Computed values

stannite copper zinc germanium sulfide [No. 121]; HSE03; computed energy gap: 1.5 eV; vs lab value: band gap 2.25 eV (stannite, 300 K, direct)
KNa3O2 [No. 115]; HSE (remark: doubtful: it includes the strain energy of another functional's geometry); E_form: -1.1 eV per atom
LaTiBiO6 [No. 149]; GGA-PBEsol; E_form: -2.4 eV per atom
Y2SbAs [No. 123]; r²SCAN; computed energy gap: 0.0 eV
SrMg2O3 [No. 71], in the BaMg2O3 lattice; GGA-PBEsol; avg. NN distance rNN: 2.165 angstrom; mean bond length between the Sr site and its 8 nearest neighbours: 2.785 angstrom
Mg2CuGaTe4 [I-42m]; LDA; E_form: -0.5 eV per atom
Ti6Ga2O [Fm-3m]; BLYP (remark: doubtful: it includes the strain energy of another functional's geometry); E_form: -0.8 eV per atom
MgYNi2Si2 [No. 164]; GGA-PBEsol; lowest zone-center optical phonon frequency (negative if imaginary): 101.4 cm⁻¹; phonon contribution to the basal-plane electrical resistivity at room temperature: 17.28 μΩ cm; phonon-limited resistivity along the c axis at room temperature: 40.84 μΩ cm; λ: 0.504; electronic MFP λe (T = 300 K): 5.557 nm
Ta10NiIr [No. 2]; PET-OMat-S (machine-learned potential); elastic-constant Debye temperature TD: 256.0 K
CsCaLaCl6 [No. 149]; vdW-DF3-opt1; E_form: -2.5 eV per atom
InAl2GaBAs5 [No. 8], under biaxial strain of +2% in the (001) plane; MACE-MPA-0 (machine-learned potential) (remark: without LO-TO splitting); highest phonon wavenumber at q = 0 (without LO–TO splitting): 430 cm⁻¹
CaMnF6 [No. 148], [0001] axis strained uniaxially by -4.5%; HSE; highest spin moment of any atom: 2.643 Bohr magnetons; strain-induced change in total energy: 2.892 meV atom⁻¹; uniaxial tensile stress (negative in compression): -1.241 GPa
Ba2Ga2O5 [No. 12]; EV93 (remark: doubtful); hole effective mass mh* harmonically averaged over directions: 1.502 mₑ
TiCo2Pt [No. 123]; GGA-PBEsol (remark: doubtful: the run may have ended in a false, metastable or unconverged electronic or spin state); lowest zone-center optical phonon frequency (negative if imaginary): 148.8 cm⁻¹
CoAsS (cobalt sulfarsenide) [No. 31]; TPSS; near-Fermi-level density of states (DOS, window half-width ≈ 0.2 eV): 0.069 states/eV per atom
LiTaOsGe [No. 216]; WC; conduction-band effective mass: 0.36 mₑ